Calculated properties

| compound | space group | case | theory | remark | result |
|---|---|---|---|---|---|
| monolayer MoS2 with 2.9 Cl per nm² added | - | recoil ejection of Cl from the surface, kick along the outward normal to the Cl atom, which has 2 Cl-Mo bonds to the surface and lies 4.29 Å below the highest atom, 1.40 nm² cell at 0 K | HSE06 on r2SCAN geometries | not checked against measurements | energy to remove a neutral Cl atom to infinity without relaxation 3.32 eV |
| reaction Hf(MeCp)2* → Hf(cyclo[C(CH2)CHCHCHCH])(MeCp)* + H* on Hf/N-terminated HfN(100) | - | - | r2SCAN+rVV10//rev-vdW-DF2 | the same calculation in rev-vdW-DF2 missed its lab check; the barrier may be too low, as DFT didn't follow the whole path | E_a from the adsorbed reactant 0.57 eV |
| theta-Al2O3 | - | complex of hydrogen at an interstitial site and a gallium substitutional on aluminum (H_i–Ga_Al), charge 0, spin 1/2, on the Al site with 4 O at a mean 1.77 Å, about C1 symmetry, nucleus: O with 1 Ga at 1.83 Å and 2 Al at 1.83 to 1.86 Å, 2.24 Å from the atom with the most spin | DFT-HSE06 | this charge is never the stable one | N_p↑ − N_p↓ in the atom's PAW sphere 0.041 electrons |
| Os | P63/mmc | free-standing 0.65 nm thick (0001) film, 3 atomic layers, with 7.7 O atoms/nm² adsorbed in an ordered layer on the top face, 300 K, current along [1-100] | PBEsol on rescaled r2SCAN geometries | not checked against measurements | Sharvin conductance per unit width with E_F shifted by -0.2 eV 9.63 G₀/nm; Sharvin conductance per unit width with E_F shifted by -0.1 eV 9.33 G₀/nm; Sharvin conductance per unit width with E_F shifted by +0.1 eV 9.27 G₀/nm; Sharvin conductance per unit width with E_F shifted by +0.2 eV 8.69 G₀/nm |
| reaction NH3* + I* → NH2* + HI* on Al-terminated Ni2Al3(10-11) | - | - | harmonic transition-state theory on r2SCAN+rVV10//rev-vdW-DF2 | the same calculation in rev-vdW-DF2 missed its lab check on barriers; the path's real top is probably higher; only an estimate, as no saddle converged | log₁₀(k_1/s⁻¹), forward step, per site with θ = 1 for each adsorbed reactant, T = 200 °C -7.7; log₁₀(k_1/s⁻¹), forward step, per site with θ = 1 for each adsorbed reactant, T = 300 °C -4.0; log₁₀(k_1/s⁻¹), forward step, per site with θ = 1 for each adsorbed reactant, T = 400 °C -1.3; log10 of the backward rate constant in site⁻¹ s⁻¹ at 300 °C and unit coverages 7.9 |
| tetragonal (P42/nmc) ZrO2 with uncompensated vacancies on 3.12% of the O sites | - | clamped to the polar phase's (001) plane at -2% biaxial strain, in its own lowest orientation, Zr32O62 cell | HSE06 on r2SCAN+rVV10 geometries | the same calculation in r2SCAN+rVV10 missed its lab check | energy difference from the polar Pca2_1 film, E − E_film(Pca2_1) 10.4 meV per formula unit |
| thermal atomic layer deposition of Ir on Ir(100) from Ir(CH2CHCH2)3 and HCOOH, with Ir(CH2CHCH2)3 dosed first | - | doses: 10 Pa for 2 s then 100 Pa for 10 s, with 5 s purges | a mean-field microkinetic model on optB88-vdW//rev-vdW-DF2 (worse than guessing on published processes) | this model missed its lab check; the model has no sink for the precursor's carbon, so any that stays limits growth; self-limited growth, with solid C favoured | net GPC (Ir, 300 °C) 0.94 atoms/nm²; net GPC (Ir, 400 °C) 0.87 atoms/nm² |
| isolated Cl adatom on clean wurtzite ZnO(10-10) | - | - | transition-state theory on PBEsol with r2SCAN+rVV10's prefactor | the same calculation in r2SCAN+rVV10 missed its lab check on barriers | surface-diffusion hop rate per path, lowest-barrier direction, 25 °C 1e+08 s⁻¹; surface-diffusion hop rate per path, lowest-barrier direction, 100 °C 9.1e+08 s⁻¹; surface-diffusion hop rate per path, lowest-barrier direction, 250 °C 1.1e+10 s⁻¹; surface-diffusion hop rate per path, lowest-barrier direction, 400 °C 4.3e+10 s⁻¹ |
| zinc blende ZnO with Ti on 4.17% of the cation sites and compensating vacancies on 4.17% of the cation sites | - | stress-free, one quasi-random Zn44Ti2O48 cell | DFT-PBEsol | not checked against measurements | unit-cell parameter a 4.552 Å |
| interfacial diffusion of Pd at the Cu(111)/TaN(0001) coincidence interface with N-terminated WC-type TaN | - | matched at 4:3 surface cells, rotated by 30°, TaN strained by -0.6% and -0.6% | DFT-r2SCAN | this method missed its lab check; an idealized interface | [-101] diffusion activation energy, migration plus any defect formation 1.54 eV; [1-21] diffusion activation energy, migration plus any defect formation 1.54 eV; activation energy difference relative to bulk diffusion, along the easiest direction -0.52 eV; Q_gb − Q_v + E_seg (minimum over directions, E_seg < 0 for segregation) -0.55 eV |
| a-InZnO (In:Zn = 1:1) | - | Zn atom (bonded to 4 O at 1.95 to 2.00 Å) (the lower in coupling of 2 such), defect-free, quenched sample 7 | DFT-r2SCAN | such values missed their lab check; a learned potential made the glass | nuclear quadrupole coupling constant C_Q of ⁶⁷Zn -8.8 MHz; η_Q 0.79 |
| the aqueous cleavage of the Sc-N bond of Sc(OH)F(H2O)-NHSc(OH)2(H2O) (a cluster model of ScN) by H2O2 (keeping its O-O bond) | - | 3 further explicit waters, etchant at 1 mol/L, a path on which the metal first binds the new group | LC-ωPBE-D3(BJ)/SMD//B3LYP-D4 | this method missed its lab check; includes the metal's uptake of water; the metal may hold too few waters; forms with a further bridge, which can be much lower, were left out | relative Gibbs energy of the pre-reactive complex (25 °C, separated reactants as zero) -66.5 kJ/mol; Gibbs free energy of the first transition state (Sc-O bond formation and H transfer) relative to the separated reactants at 25 °C -35.0 kJ/mol; Gibbs free energy change from the separated reactants to the bond-intact intermediate bearing a new non-water ligand on the metal center at 25 °C -83.1 kJ/mol; relative Gibbs energy of TS2 (Sc-N cleavage and H transfer, 25 °C, separated reactants = 0) -32.2 kJ/mol; ΔG_PC relative to isolated reactants (T = 25 °C) -141.7 kJ/mol |
| Si(001) 2x1 (rest of the surface covered with H) | - | reaction In(CH3)3(g) → In(CH3)2* + CH3* (dissociative adsorption) at the two atoms of one dimer (bare Si and bare Si), 2.36 nm² cell | HSE06-D3(BJ)//r2SCAN+rVV10 | not checked against measurements | adsorption energy E_ads of the reactant (negative = exothermic) -0.96 eV; product energy relative to the isolated reactants -3.38 eV |
| ZnInGaO4 | R3m | tungsten substitutional on gallium (WGa), ordered model, charge +3, no free-carrier scattering, 1e20 defects/cm³ | HSE06 (partly with r2SCAN force constants) + T-matrix and Boltzmann transport | the same calculation in r2SCAN missed its lab check on dopants that give free carriers; the defect's scattering is probably a little low; the real, disordered material conducts heat much less well | mean defect-induced phonon scattering rate at 2 THz 26 ns⁻¹ |
| the gas-phase dissociative ionization e⁻ + PH2(hmds) → PH(hmds)⁺ + H + 2 e⁻ | - | hmds: bis(trimethylsilyl)amido | PBE0-D3(BJ)//ωB97X-D3(BJ) | not checked against measurements | E_th (thermochemical, 0 K) 9.52 eV |
| amorphous In-Ga-Zn oxide (In:Ga:Zn = 5:1:3) | - | O atom (bonded to 1 In, 1 Ga and 1 Zn; 1.68 Å from the defect) at interstitial H (charge +1; as a hydroxyl; nearest metals Ga at 2.3 Å, In at 2.5 Å, Ga at 2.8 Å, In at 2.9 Å and Zn at 3.0 Å) | LAK on r2SCAN geometries | such values missed their lab check; a learned potential made the glass; includes a lasting rearrangement of the glass | ¹⁷O C_Q 2.79 MHz |
| Mg3CdTe4 | P-43m | cobalt at an interstitial site (Co_i), an ordered alloy | r2SCAN+rVV10 with HSE06 band edges | a lower state may be missing; a further charge may be stable | max. stable charge state q 2 e; lowest thermodynamically stable charge state -1 e |
| pristine (001) surface of β-Mo2N | - | ordered monolayer of the carboxylic acid C9H18O2 (R-COOH → RCOO* + ½ H2, R = octyl) | r2SCAN+rVV10 on rev-vdW-DF2 geometries | not checked against measurements; r2SCAN+rVV10's magnetism here may be an artefact; the uncoated surface has a lower, rebuilt form; a small difference, which magnifies errors | reaction energy per additional molecule as coverage goes from 3.69 to 5.54 nm⁻² (negative if favourable) -3.5 eV |
| alpha-quartz SiO2 | - | complex of a tin substitutional on silicon and a sulfur substitutional on oxygen (SnSi–SO), net spin 1 μB at charge +3 and 0 μB at charge +2, in a metastable form at charge +3 | DD-r2SCAN | it has rearranged away from the named sites; one charge is never the lowest (negative U); an unsure charge correction | (3+/2+) level relative to the valence band maximum 1.78 eV; (3+/2+) level's depth below the conduction band minimum 8.80 eV |
| HfZrO4 | Pc | yttrium substitutional on hafnium (YHf), polar orthorhombic phase, Hf and Zr in alternate (001) planes, charge 0, spin 1/2, about C1 symmetry, nucleus: Hf with 7 O at 2.02 to 2.22 Å, 2.21 Å from the atom with the most spin | PBEsol on HSE06 geometries | a lower, rearranged state exists; the defect's images may have set the spin's place; the isotropic part lacks core polarization | A_iso(¹⁷⁷Hf) -16.2 MHz; dipolar ¹⁷⁷Hf hyperfine coupling constant T (A∥ = a_iso + 2T) -0.39 MHz |
| gas-phase protolysis Ti(CH3)2Cp2 + CH3OH → Ti(CH3O)(CH3)2Cp + CpH | - | - | PW6B95-D3(BJ)//ωB97X-D3(BJ) | the same calculation in ωB97M-V missed its lab check on transition metals' reaction enthalpies | enthalpy change of the reaction at 298 K 6.8 kJ/mol |
| baddeleyite-type HfO2 | - | complex of a niobium substitutional on hafnium and an aluminum substitutional on hafnium (NbHf–AlHf), charge -1, spin 1/2, about C1 symmetry, nucleus: Hf with 7 O at 2.03 to 2.25 Å, 3.38 Å from the atom with the most spin | DFT-HSE06 | - | local spin population from Voronoi analysis 0.004 electrons; s-orbital spin population in the atom's PAW sphere 0.001 electrons; integrated d spin density inside the atomic PAW sphere 0.004 electrons |
| reaction Rh(acac)(cod)(g) + 67/6 O3(g) → Rh(s) + 13 CO2(g) + 19/2 H2O(g) | - | acac: acetylacetonate, cod: 1,5-cyclooctadiene | RPBE//rev-vdW-DF2 | this method missed its lab check, putting depositions too far uphill | electronic energy change of the reaction, ΔE -85.03 eV; reaction free energy at 200 °C with each gas at 1 bar -91.79 eV; reaction free energy at 300 °C with each gas at 1 bar -93.27 eV; reaction free energy at 400 °C with each gas at 1 bar -94.74 eV |
| (0001) surface of AlN with three fluorine atoms for every four outermost aluminum atoms | - | F atom (bonded to Al of the surface) of reacted CF2 (split into C (on Al and N) and 2 × F (on Al)), coverage 1.00 per nm² | HSE06 ΔSCF on r2SCAN+rVV10 geometries | not checked against measurements; the slab has an unscreened polarization field; other products may be lower | chemical shift ΔE_b of the fluorine 1s binding energy relative to fluorine bonded to carbon in CF2 vapour -4.91 eV |